chalcopyrite LiInSe₂ [I4̄2d] by HSE06 hybrid DFT => net magnetization 0.0 μB per atom
Co₂Au₂Se₅ [P6₃/mmc] by r²SCAN+rVV10 => net magnetization 0.0 μB per atom
V₄SiO₆ [Pnma] by r²SCAN+U => net magnetization 0.0 μB per atom
ScCo₆In₄Ga₂ [P6/mmm] by DFT (PBEsol) (remark: the magnetic order is undecided) => net magnetization 0.0 μB per atom
CaSnGe6Se8 [Immm] by r2SCAN meta-GGA => net magnetization 0.0 μB per atom
Rh(NO2)3 [R3] by r2SCAN meta-GGA => net magnetization 0.0 μB per atom
NiPt₂Zn [P4/mmm] by r2SCAN meta-GGA => net magnetization 0.3 μB per atom
Cr₇N [I4/mmm] by r2SCAN meta-GGA => net magnetization 0.0 μB per atom
Al₂Ti₃O₅ [P1] by r²SCAN+U (remark: the magnetic order is undecided) => net magnetization 0.1 μB per atom
RhNbF8 [P2221] by r²SCAN+rVV10 => net magnetization 0.0 μB per atom
BeH(BH₄) [C222₁] by r2SCAN meta-GGA => net magnetization 0.0 μB per atom
Cu2Au4O3 [R-3m] by r2SCAN meta-GGA => net magnetization 0.0 μB per atom
ScIrZnGa [F-43m] by r2SCAN meta-GGA => net magnetization 0.0 μB per atom
Sr₂Sc₂O₅ [Pnna] by r2SCAN meta-GGA => net magnetization 0.0 μB per atom
MnFeO₂ [C2/m] by r²SCAN+U => net magnetization 0.0 μB per atom
h-YFeO₃ [P6₃cm] by HSE06 hybrid DFT => net magnetization 0.0 μB per atom